{"compound": "V2RhC", "space_group": "R-3m", "method": "r2SCAN", "electrons per atom (filled shells, V 3d)": 3.8, "band centre from the Fermi level (filled shells, V 3d) [eV]": -2.84, "electrons per atom (filled shells, Rh 4d)": 8.2, "band centre from the Fermi level (filled shells, Rh 4d) [eV]": -2.93, "electrons per atom (filled shells, C 2p)": 3.3, "band centre from the Fermi level (filled shells, C 2p) [eV]": -4.83}
{"compound": "Sr2Zn2Ga", "space_group": "C2/c", "method": "r2SCAN", "electrons per atom (filled shells, Zn 3d)": 10, "band centre from the Fermi level (filled shells, Zn 3d) [eV]": -7.36, "electrons per atom (filled shells, Ga 4s)": 1.7, "band centre from the Fermi level (filled shells, Ga 4s) [eV]": -5.98, "electrons per atom (filled shells, Ga 4p)": 3.6, "band centre from the Fermi level (filled shells, Ga 4p) [eV]": -1.79}